DFT results

diffusion of the pair of substitutional Mn and a vacancy on Al sites along the Σ5 (210)[001] symmetric tilt grain boundary in L12 Al3Sc; DFT (r2SCAN) (remark: not checked against measurements); ΔE_seg (reference: same defect in bulk Al₃Sc, negative = segregation favored): -1.48 eV
ZrSiO4 in I41/amd, Ag on Si's site; hybrid DFT (HSE06); 0–0 transition energy for electron capture starting from charge state -1: 3.66 eV; Franck-Condon shift d_FC for capture of an electron by a center of charge -1: 0.89 eV; average phonon energy for electron capture in charge state -1: 85 meV; lower-bound estimate of the Huang–Rhys parameter S for electron trapping in charge state -1: 10.5; classical nonradiative multiphonon (NMP) barrier for electron capture in charge state -1: 2.16 eV; emission peak energy for radiative electron capture in charge state -1: 2.77 eV
the reaction Rh(acac)(cod)* → Rh(CH3C(O)CHC(CH2)O)(cod)* + H* on Rh(111) precovered with 5.7 CO per nm², 1.57 nm² cell, acac: acetylacetonate, cod: 1,5-cyclooctadiene; optB88-vdW//rev-vdW-DF2 (remark: the same calculation in rev-vdW-DF2 missed its lab check on clean surfaces' barriers); activation energy from the adsorbed reactant: 0.60 eV; transition-state energy relative to that on the clean surface, both referenced to the gas phase: -0.33 eV
rearranged form of bare β-Si3N4(0001), one impact of a neutral 50 eV Ar atom, incident at 75° from the normal, on a line that passes 0.98 Å from N at the top and 1.38 Å from Si 0.6 Å below the top, slab at 0 K, depths below the host's highest atom, negative above it; r2SCAN molecular dynamics (remark: one trajectory, not a mean); projectile kinetic energy E_k at time 0.8 fs: 50.00 eV; projectile kinetic energy E_k at time 5 fs: 49.99 eV; projectile kinetic energy E_k at time 9.2 fs: 49.97 eV; projectile kinetic energy E_k at time 13.4 fs: 49.97 eV; projectile kinetic energy E_k at time 17.6 fs: 49.97 eV; projectile kinetic energy E_k at time 21.8 fs: 49.90 eV
β-Ga₂O₃ in C2/m, monoclinic, substitutional carbon on the oxygen site next to substitutional iron on the gallium site, charge +3, spin 2, on the Ga site with 6 O at a mean 2.00 Å and the O site with 3 Ga at a mean 1.87 Å, about Cs symmetry, nucleus: Ga with 3 O at 1.82 to 1.91 Å, 2.64 Å from the atom with the most spin, mean of 2 alike; hybrid DFT (HSE06) (remark: the isotropic part lacks core polarization); isotropic hyperfine parameter a(⁶⁹Ga): 3.19 MHz; anisotropic part (A∥ − a_iso)/2 of the ⁶⁹Ga hyperfine interaction: 1.57 MHz
wurtzite GaN in P6₃mc, hexagonal, substitutional manganese on the gallium site next to hydrogen in an interstitial position, total spin moment of 4 μB in the +1 charge state and 5 μB in the 0 charge state; DFT (r2SCAN) (remark: such energies were too low in their lab check); classical (Franck-Condon) emission energy for radiative electron capture at charge +1: 0.78 eV; vertical photoionization energy for electron emission from charge state 0: 2.03 eV; vertical emission energy for radiative hole capture at charge state 0: 0.33 eV; Franck-Condon photoionization energy for hole release from charge +1: 1.58 eV
Al in Fm3̄m, cubic, copper diffusing by the vacancy mechanism, substitutional on the Al site, paired with V_Al; optB86b-vdW on r2SCAN geometries (remark: not checked against measurements); 3D migration barrier: 0.51 eV; E_saddle,max (solute hops) − E_min (solute–vacancy pair): 0.51 eV; E_b(solute–vacancy), with E_b > 0 for attraction: -0.05 eV
indium gallium oxide (amorphous, 1 In per 5 Ga), In atom (with a share of the trapped electrons; neighbours O at 2.24, 2.25, 2.27 and 2.28 Å; nearest metal In at 2.95 Å; 5.06 Å from the defect) at interstitial H (charge -1; as a hydroxyl; nearest metals Ga at 2.4 Å, Ga at 2.7 Å, In at 2.7 Å, Ga at 2.8 Å and In at 3.2 Å); HSE06 ΔSCF on r2SCAN geometries (remark: not checked against measurements; a learned potential made the glass; it may ionize in a larger cell; metals trap two of the electrons, and in HSE06 such forms are almost never as stable as charge +1; without the cell's charged background, about 0.2 eV higher per unit of positive charge); ΔE_B(In 3d) with respect to the pristine-film In average: -0.99 eV
InMe3 adsorbed on bare RuO2(110), coverage 0.85 per nm², intact; r2SCAN+rVV10 (remark: the slab's magnetism is unchecked; the slab's magnetism is probably much exaggerated; at best metastable, as a reacted form is lower in r2SCAN+rVV10); shortest C(adsorbate)-Ru(surface) bond length: 2.56 angstrom; largest adsorption-induced change in In-C bond length: -0.030 angstrom; largest adsorption-induced change in C-H bond length: 0.012 angstrom
Cu(dmap)2 adsorbed on Al-terminated θ-CuAl2(001) precovered with 10.9 O per nm², 1.83 nm² cell, dmap: 1-dimethylamino-2-propoxide; rev-vdW-DF2 (remark: this method missed its lab check on clean surfaces; the surface itself rearranges; the layer rearranges into a higher form than its reference, and a lower one may exist; an adsorbed state may be short-lived; it may split as it lands; a bond is so stretched that an adsorbate may be little more than its pieces; the layer has a lower arrangement that the search missed; the clean surface was searched harder than the layer; it binds differently on the clean surface); change in adsorbate binding energy from the clean surface (positive = weakened, negative = strengthened): 1.08 eV
aqueous cleavage of the Si-O bond of Si(OSi(OH)3)2(OH)-OSi(OH)3 (a cluster model of SiO2) by H3PO4, microsolvated by 3 extra waters, 1 mol/L etchant, associative route; ωB97M-V/SMD//B3LYP-D4 (remark: this method missed its lab check); gas-phase ΔE_el part of the activation Gibbs energy at 25 °C: -107.5 kJ/mol; continuum solvation contribution to the Gibbs energy of activation at 25 °C: 93.8 kJ/mol; zero-point correction to the Gibbs free energy barrier at 25 °C: 8.8 kJ/mol; ΔH‡_thermal (25 °C, excl. ZPE): -7.9 kJ/mol; −TΔ‡S (25 °C): 79.3 kJ/mol
self-trapped holes (a peroxide at charge +2) in amorphous In-Ga-Zn oxide (In:Ga:Zn = 1:4:1), n-type limit (E_F at the CBM), versus the ideal film; DD-PBE0 (remark: a learned potential made the glass; not checked against measurements, and a related check on crystals missed); site-to-site scatter (1σ) in formation energy at the VBM, charge +2: 0.46 eV